SevenNet-0 (machine-learned potential) predicts that lithium orthoarsenate (I4/mmm, No. 139) has a shear modulus (Hill average) of 73.94 GPa, a Young's modulus (Hill average) of 174.0 GPa, an elastic constant C11 of 216.9 GPa, an elastic constant C12 of 53.33 GPa, an elastic constant C13 of 55.34 GPa and an elastic constant C33 of 99.60 GPa. PBE+D3(BJ) predicts that WSTe (P63mc) has a shear modulus (Hill average) of 48.99 GPa, a Young's modulus (Hill average) of 115.8 GPa, an elastic constant C11 of 196.7 GPa, an elastic constant C12 of 33.57 GPa and an elastic constant C13 of 14.91 GPa. DFT-PBE predicts that Al3NPAs (P3m1, No. 156) has a shear modulus (Hill average) of 37.13 GPa, a Young's modulus (Hill average) of 97.87 GPa, an elastic constant C11 of 130.1 GPa, an elastic constant C12 of 71.99 GPa, an elastic constant C13 of 52.00 GPa and an elastic constant C33 of 199.8 GPa. MACE-MPA-0+D3(BJ) (machine-learned potential) gives Mg4ZrTiO8 (C2/m, No. 12) a shear modulus (Hill average) of 72.05 GPa, a Young's modulus (Hill average) of 187.5 GPa, a Poisson's ratio (Hill average) of 0.301, a longitudinal speed of sound in a polycrystal of 8.169 km/s, a transverse speed of sound in a polycrystal of 4.356 km/s and an elastic Debye temperature of 644.1 K. MACE-MPA-0 (machine-learned potential) gives NbWCo4 (F-43m, No. 216) a shear modulus (Hill average) of 85.69 GPa, a Young's modulus (Hill average) of 229.6 GPa, an elastic constant C11 of 345.2 GPa, an elastic constant C12 of 185.6 GPa and an elastic constant C44 of 89.87 GPa. PET-OMat-S (machine-learned potential) predicts that MnVP2 (P-3m1, No. 164) has a shear modulus (Hill average) of 92.55 GPa, a Young's modulus (Hill average) of 229.2 GPa, an elastic constant C11 of 189.7 GPa, an elastic constant C12 of 73.02 GPa, an elastic constant C13 of 157.0 GPa and an elastic constant C33 of 332.0 GPa. MACE-MPA-0 (machine-learned potential) predicts that TaNiAl2 (Fm-3m) has a shear modulus (Hill average) of 22.01 GPa, a Young's modulus (Hill average) of 62.97 GPa, an elastic constant C11 of 168.4 GPa, an elastic constant C12 of 142.5 GPa, an elastic constant C44 of 31.40 GPa and a Poisson's ratio (Hill average) of 0.430. DFT-PBEsol gives LiBiO3 (R-3c) a shear modulus (Hill average) of 64.25 GPa, a Young's modulus (Hill average) of 162.7 GPa, an elastic constant C11 of 206.2 GPa, an elastic constant C12 of 75.99 GPa and an elastic constant C13 of 79.09 GPa.